Crystal & Symmetry & Case & Theory & Remark & Result \\
\hline
PdAuZn & Cm & - & PBEsol & - & bulk modulus 167 GPa \\
BaTlO$_6$I & P312 & - & r2SCAN & - & lowest optical phonon at the zone centre (negative if imaginary) 60.68 cm⁻¹; mean electronic relative permittivity 3.521; long-wavelength refractive index (mean over directions) 1.876 \\
RbAlTe$_2$ & C2/c & - & HSE06 & - & calculated smallest direct gap 3.108 eV \\
BaNiO2 & #63 & - & HSE06 & without LO-TO splitting & highest zone-center phonon 611 cm⁻¹ \\
Cu2Ga2STe3 & C2 & +3.6% shear strain between [100] and [010] & HSE06 & - & calculated smallest direct gap 1.393 eV; energy relative to the unstrained cell 4.104 meV/atom; shear stress 1.448 GPa \\
Ba2SrCaSe4 & P2/m & - & r2SCAN & - & mean distance from the Se site to its 6 nearest neighbours 3.193 Å \\
InAl$_3$Sb$_2$As$_2$ & Cm & - & MACE-MPA-0 (machine-learned potential) & - & formation energy -0.2 eV per atom \\
CdPb$_3$Ga$_4$O$_{10}$ & P1 & - & PBEsol & - & static dielectric constant 20 \\